Simulation summary

1. hydroxylated monoclinic HfO2(-111), with 2.3 terminal OH, 2.3 bridging OH and 2.3 H2O per nm², surface Hf atom (bonded to 6 O, and to O of the adsorbate; 1.9 Å below the adsorbate-free surface's top heavy atom) beside the adsorbed product of the step O-H* + AlMe2(OiPr) → O-AlMe(OiPr)* + CH4, coverage 0.76 per nm²: r2SCAN ΔSCF on r2SCAN+rVV10 geometries (remark: its lab check passed, but had no case like this; its calibration, in a metal, may not carry over; the product may have lower forms; less sure for a transition metal in a compound) BE(Hf 4f7/2) relative to E_vac of the surface prior to adsorption (single-line experimental calibration) 21.13 eV